Calculations on F⁻-mediated splitting of Si(GeH3)(OH)F-GeH3 (SiGe model cluster) at its Si–Ge bond under aqueous conditions (3 further explicit waters, etchant at 1 mol/L, associative path) with LC-ωPBE-D3(BJ)/SMD//B3LYP-D4 (remark: this method missed its lab check; in ωB97M-V/SMD it lies below a neighboring minimum, so is no barrier from that side) yield a ΔG_TS1 relative to the sum of the isolated reactants (Si–F bond making, T = 25 °C) of 24.6 kJ/mol.
Calculations on the reaction O-Ta(OEt)4* + H2O → O-Ta(OH)(OEt)3* + EtOH (co-reactant's ligand exchange; following O-H* + Ta(OEt)5 → O-Ta(OEt)4* + EtOH; the grafted Ta is bonded to one O and one OH of the surface) on α-cristobalite SiO2(101) with 4.9 single silanols per nm² (1.63 nm² cell) with HSE06-D3(BJ)//r2SCAN+rVV10 (remark: r2SCAN+rVV10 missed its lab check on barriers) yield an intrinsic activation energy (adsorbed state to transition state) of 0.28 eV, an E_TS relative to the separated reactants of -0.53 eV and a reverse activation barrier E_a,r with respect to the adsorbed products of 0.06 eV.
Calculations on the band of the N-H stretch of NH bonded to Hf and N (one mode per cell) at the reacting site after the step N-HfCl3* + N2H4 → N-HfCl2(NHNH2)* + HCl (earlier: HfCl4 binds at N-H and loses Cl as HCl) on β-Si3N4(0001) with 6.0 NH2 and 6.0 NH per nm² (1.5 nm² cell) with r2SCAN+rVV10 (remark: not checked against measurements; the product may have lower forms) yield an IR intensity per cell from the dynamic dipole normal to the surface of 0.0 km/mol.
Calculations on *HCOOH → *HCOO + *H on PF3*-precovered Rh(111), 3.0 PF3* nm⁻² (1.01 nm² cell) with RPBE//rev-vdW-DF2 (remark: not checked against measurements) yield a ΔE of reaction with adsorbates at infinite separation of -0.37 eV.
With r²SCAN, we obtain for an O atom (bonded to 1 In, 1 Ga and 1 Zn; 3.43 Å from the defect) at an O vacancy (charge +2; the missing O was bonded to 1 In and 1 Ga; nearest metals In at 2.3 Å, Zn at 2.9 Å, Ga at 3.1 Å, In at 3.2 Å and In at 3.3 Å) in amorphous InGaZnO4 generated with a cooling rate of 3 K/ps (remark: not checked against measurements; a learned potential made the glass; includes a lasting rearrangement of the glass; without the cell's charged background, about 0.2 eV higher per unit of positive charge; with the core hole its sign may differ) a ΔE_B(O 1s, initial state) with respect to the pristine-film O average of 0.04 eV and an initial-state chemical shift of the O 1s XPS binding energy from the same atom's defect-free value of 0.08 eV.
Calculations on Hf-site Ti (Ti_{Hf}) in tetragonal HfSiO4 (hafnium silicate) [I4_1/amd] (net spin 1 μB at charge +1 and 0 μB at charge 0) with HSE yield a mass-weighted structural difference ΔQ = (Σ m_i ΔR_i²)^½ between charge states +1 and 0 of 3.29 amu^½ Å and a max. atomic displacement, +1/0 of 0.42 Å.
With HSE06 on r2SCAN geometries, we obtain for an H atom (of a hydroxyl; nearest O at 0.969 and 2.55 Å; its O has Zn at 2.17 Å (which has 5 O), In at 2.19 Å (5 O), In at 2.34 Å (6 O)) at interstitial H (charge +1; as a hydroxyl; nearest metals Zn at 2.5 Å, In at 2.6 Å, In at 2.6 Å, In at 3.0 Å and Zn at 3.2 Å) in a-InZnO (In:Zn = 5:1) (remark: such values missed their lab check, which had only other elements; a learned potential made the glass) a nuclear quadrupole coupling constant C_Q of ²H of 0.301 MHz and a quadrupolar asymmetry of 0.04.
Calculations on the reaction Ag* + TMEDA(g) → Ag(TMEDA)* (TMEDA = tetramethylethylenediamine) at a top Ag atom (originally bonded to 4 Cl) on AgCl(100) (1.81 nm² cell) with HSE06-D3(BJ)//r2SCAN+rVV10 (remark: not checked against measurements; the whole slab distorted, so it may not be the real surface) yield a reaction energy for uptake of the ligand of -1.33 eV.
With GGA-PBEsol, we obtain for Cu diffusion along the coincidence interface of Ru(0001) with bcc Ta(110) (matched at 6:5 surface cells, rotated by 19.5°, Ta strained by 0.2% and -1.8%) (remark: the same calculation in r2SCAN missed its lab check; an idealized interface; metastable, as the host can rebuild around the defect) a segregation energy relative to the most stable site in bulk Ru (negative = favourable) of -0.53 eV.
With r2SCAN+rVV10, we obtain for one Ar atom in silicon-rich hydrogenated amorphous silicon nitride (SiN:H) with 13% H (modelled as Si52N56H16) (at one cell's bottleneck, in a ring of 8 Si and 5 N atoms, centred 1.39 Å from the nearest atom of the undisturbed glass, closest contact Ar to H 2.13 Å, at the transition state) (remark: the glass is a bond-switching model) a harmonic vibrational frequency of the guest's highest mode with the glass atoms frozen of 310 cm-1 and a 2nd highest harmonic frequency of the guest (host atoms fixed) of 170 cm-1.
Calculations on INT1 for aqueous H2O2-mediated Hf–O cleavage in HfF3–OHf(OH)3 (HfO2 cluster model), with the O–O bond of H2O2 unbroken (3 further explicit waters, etchant at 1 mol/L, a path on which the metal first binds the new group; at this point: with the bond whole and a new group other than water on the metal) with B3LYP-D4/C-PCM yield a Hf(central)–O(leaving) bond length of 2.158 Å.
Calculations on gaseous WO2(NEt2)2 (name: bis(diethylamido)dioxotungsten) with ωB97M-V//ωB97X-D3(BJ) yield a contribution of nitrogen 2p atomic orbitals to the molecular orbital that loses an electron on vertical ionization of 74 %, a contribution of carbon 2p atomic orbitals to the molecular orbital that loses an electron on vertical ionization of 11 %, a contribution of hydrogen 1s atomic orbitals to the molecular orbital that loses an electron on vertical ionization of 7 %, a contribution of oxygen 2p atomic orbitals to the molecular orbital that loses an electron on vertical ionization of 4 % and an rms radius of the hole orbital for vertical ionization of 2.3 Å.
Calculations on gaseous WF2(OH) (name: difluoro(hydroxo)tungsten) with binary-encounter-Bethe (BEB) theory on Hartree-Fock orbitals with an ωB97M-V threshold (remark: not checked against measurements; a ground state's spin is unsure) yield a Maxwell-averaged electron ionisation rate coefficient ⟨σv⟩ at T_e = 2 eV of 1.7e-16 m³/s, a Maxwell-averaged electron ionisation rate coefficient ⟨σv⟩ at T_e = 3 eV of 1.2e-15 m³/s and a Maxwell-averaged electron ionisation rate coefficient ⟨σv⟩ at T_e = 5 eV of 8e-15 m³/s.
With r2SCAN+rVV10//rev-vdW-DF2, we obtain for SiHI2 adsorbed on Ru/Si-terminated CsCl-type RuSi(110) precovered with 3.1 PF3 per nm² (0.97 nm² cell) (remark: the same calculation in rev-vdW-DF2 missed its lab check on clean surfaces) a formation energy relative to HI(g), SiH4(g) and H2(g) of -3.03 eV and a change in adsorption energy relative to the clean surface (positive = weaker binding) of 0.61 eV.
Calculations on the etch step (*Si)(*SiH)2SiH + NF2(g) → (*Si)(*SiH)2Si• + NHF2(g) (NF2• taking H) on Si(110), with one H on each top Si atom (1.25 nm² cell) with HSE06-D3(BJ)//r2SCAN+rVV10 (remark: not checked against measurements) yield an adsorption energy E_ads before reaction (negative = exothermic) of -0.09 eV, a reaction energy from separated reactants to separated products of 0.13 eV, a ΔE_rxn from isolated reactants to adsorbed products (before desorption) of -0.09 eV and a desorption energy of the gas-phase product of 0.22 eV.
With optB88-vdW//rev-vdW-DF2, we obtain for the CCHCC* → CCHC* + C* step on the Si-terminated (210) surface of HfSi (axes b < c < a) (remark: not checked against measurements; the surface itself rearranges) a ΔE of reaction with adsorbates at infinite separation of 0.20 eV.
With r2SCAN+rVV10, we obtain for F2 on the clean TiN(111) surface, Ti-terminated (coverage 1.08 per nm², reacted: split into 2 × F (on Ti), 1 F-F bond opened) (remark: the slab's magnetism is unchecked; the slab's magnetism is probably much exaggerated) a shortest F(adsorbate)-Ti(surface) bond length of 2.10 Å.
With CCSD(T)//ωB97X-D3(BJ), we obtain for the gas-phase dissociative electron attachment e⁻ + InMe3(OMe2) → InMe2(OMe2)⁻ (as loosely held pieces) + CH3 (remark: not checked against measurements) a thermochemical threshold at 0 K of 1.77 eV.
With r2SCAN with semicore states, we obtain for an In atom (bonded to 5 O at 2.01 to 2.23 Å) in amorphous In-Ga oxide (In:Ga = 1:5) (defect-free, quenched sample 5) (remark: such values missed their lab check, which had only other elements; a learned potential made the glass) an indium-115 quadrupolar coupling C_Q of -281 MHz.
Calculations on the HO2⁻-mediated cleavage of the Si-N bond of the silicon nitride cluster model Si(NH2)2(OH)-NH2 in water, the O-O bond of HO2⁻ staying intact (3 further explicit waters, etchant at 1 mol/L, associative path) with PBE0-D3(BJ)/SMD//B3LYP-D4 (remark: this method missed its lab check) yield a free energy of the pre-reaction complex with respect to the isolated reactants at 25 °C of -3.6 kJ/mol, a ΔG_TS1 relative to the sum of the isolated reactants (Si–O bond making, T = 25 °C) of 39.0 kJ/mol, a free energy of intermediate 1 (adduct) at 25 °C with respect to the separated reactants of 20.6 kJ/mol, a G(TS2) − G(separated reactants) for H transfer at 25 °C of 27.3 kJ/mol, a G_rel of intermediate 2 (adduct, 25 °C, reference: reactants at infinite separation) of 7.2 kJ/mol and a ΔG(TS3, H transfer) vs. separated reactants at 25 °C of 7.7 kJ/mol.
Calculations on O-site N (N_{O}) in bixbyite indium oxide (net spin 2 μB at charge +3 and 1 μB at charge +2) with DD-r2SCAN (remark: such barriers missed their lab check, and real ones can be far lower) yield a Marcus-theory energy barrier to electron capture, initial charge +3 of 0.02 eV.
Calculations on a Zn atom (bonded to 3 O and 1 H; to 4 O without the defect; 1.81 Å from the defect) at an O vacancy holding two H (charge 0; as two H on metals; the missing O was bonded to 2 Ga and 1 Zn; nearest metals Ga at 1.8 Å, Zn at 2.0 Å, Ga at 2.8 Å, Zn at 3.2 Å and Zn at 3.3 Å) in amorphous Ga-Zn oxide (Ga:Zn = 1:5) with r²SCAN (remark: not checked against measurements; a learned potential made the glass; includes a lasting rearrangement of the glass; with the core hole its sign may differ) yield a ΔE_B(Zn 1s, initial state) with respect to the pristine-film Zn average of 0.88 eV and an initial-state chemical shift of the Zn 1s XPS binding energy from the same atom's defect-free value of 0.68 eV.
With PBEsol on HSE06 geometries, we obtain for Zr-site Pd (Pd_{Zr}) in monoclinic zirconia (charge -1, spin 1/2, about C1 symmetry, nucleus: O with 1 Pd at 1.97 Å and 2 Zr at 2.06 to 2.09 Å, 1.97 Å from the atom with the most spin) an isotropic hyperfine parameter a for ¹⁷O of -8.04 MHz, a ¹⁷O dipolar hyperfine coupling T (A∥ = a_iso + 2T) of -4.33 MHz, a C_Q(¹⁷O) of -6.20 MHz and an atomic spin population (Voronoi partitioning) of 0.024 electrons.
Calculations on an O atom (bonded to 2 In and 2 Zn; 2.63 Å from the defect) at interstitial H (charge -1; as H on metal; nearest metals Zn at 1.7 Å, In at 1.9 Å, Zn at 2.2 Å, Zn at 3.3 Å and Zn at 3.3 Å) in amorphous oxide with a metal composition of In:Ga:Zn = 5:1:6 with LAK on r2SCAN geometries (remark: such values missed their lab check; a learned potential made the glass; usually not the lowest form at this charge) yield a C_Q(¹⁷O) of 1.85 MHz.
Calculations on Mg on Hf's site next to interstitial H in HfO2 [Pca21] (charge -1, C1 symmetry, local vibrational mode: the 2nd highest of 2, a bend or wag of H across its bond to O) with PBEsol at r2SCAN's lattice yield a harmonic frequency of 878 cm-1.
Calculations on the gas-phase oxidative addition of H2S to Mo(CO)5 to form MoH(SH)(CO)5 with ωB97X-D3(BJ) yield an entropy of activation at 298 K and 1 bar (singlet pathway, from separated reactants) of -137.1 J/(mol K) and a zero-point vibrational energy contribution to the enthalpy of activation from separated reactants along the singlet path of -0.1 kJ/mol.
With ωB97M-V//ωB97X-D3(BJ), we obtain for the gas-phase dissociation Ti(NMe2)3(OSiH3)⁺ → Ti(NMe2)2(OSiH3) + NMe2⁺ (rearranged) (remark: not checked against measurements) a D(0 K) of 1.89 eV.
Calculations on a C atom (bonded to 3 H and N; one of 8 alike) of intact adsorbed Hf(NMe2)4 on Si0.5Ge0.5(100)-p(2×2) (clean, asymmetric-dimer model) (coverage 0.82 per nm²) with PBEsol ΔSCF on r2SCAN+rVV10 geometries (remark: its lab check passed, but had no case like this; one random arrangement of the alloy; a bond of the surface opens) yield an E_B(C 1s) (adsorbate-free surface E_vac = 0, calibrated to one experimental line) of 290.80 eV.
With ωB97M-V/C-PCM//B3LYP-D4, we obtain for the aqueous cleavage of the Si-O bond of Si(NH2)2(OH)-OSiH3 (a cluster model of silicon oxynitride) by HO2⁻ (keeping its O-O bond) (3 further explicit waters, etchant at 1 mol/L, an alternative to the lowest path found, associative path) (remark: this method missed its lab check) a ΔG‡(25 °C, largest rise from reactants or any earlier minimum) of 47.4 kJ/mol.
Calculations on Ru at the interface of a Σ13 (320)[001] symmetric tilt bicrystal of fcc Cu (1.45 solute atoms per nm²) with r²SCAN (remark: this method missed its lab check) yield a ΔE_seg of the lowest-energy segregation site vs. the most stable bulk Cu site (negative = favourable) of -0.17 eV.
With ωB97M-V/SMD//B3LYP-D4 with no outer waters, we obtain for the complexation reaction [Sb(C2H3O2)(OH)2(H2O)] + C2H4O2 ⇌ [Sb(C2H3O2)2(OH)(H2O)] + H2O in aqueous medium (ligand, in any protonation state: acetate) (remark: not checked against measurements, and ωB97M-V/SMD's mean absolute error on binding constants is 9.3 log units) a log10 equilibrium constant (25 °C) of -2.0 and a standard reaction Gibbs energy at 25 °C of 11.1 kJ/mol.
Calculations on one Ne atom in amorphous SnO2 (at one cell's lowest site, centred 1.88 Å from the nearest atom of the undisturbed glass, closest contact Ne to O 2.38 Å, at rest) with r2SCAN+rVV10 (remark: a learned potential made the glass) yield a net charge on the Ne atom by Bader partitioning of -0.05 e, a maximum displacement d_max of any glass atom of 0.56 Å and an E_strain (glass) of 0.30 eV.